Simulation summary

Q: What does B2GP-PLYP-D3(BJ)//ωB97X-D3(BJ) give for the gas-phase dissociation GaMe3(OMe2) → GaMe3 + Me2O (remark: not checked against measurements)?
A: The bond dissociation energy at 0 K is 0.57 eV.